According to r2SCAN+rVV10, H adsorbed on clean Co(0001), coverage 1.6 nm⁻² (0.63 nm² cell) (remark: from a provisional projection) has a mean H-Co ICOHP (added H bonded to 3 Co, in an hcp hollow) of -1.39 eV and a mean H-Co bond order ICOBI (added H bonded to 3 Co, in an hcp hollow) of 0.19.
At the harmonic transition-state theory on RPBE//rev-vdW-DF2 level, the reaction AlF* → Al* + F* on Al-terminated D023-ZrAl3(110) shows a log10 of the forward rate constant in s⁻¹ (200 °C) of 8.8, a log10 of the forward rate constant in s⁻¹ (300 °C) of 9.4, a log10 of the forward rate constant in s⁻¹ (400 °C) of 9.9, a log10 of the backward rate constant in s⁻¹ (300 °C, per site at unit coverages) of 8.5 and a log10 of the reaction probability per collision from the gas (300 °C) of 0.0.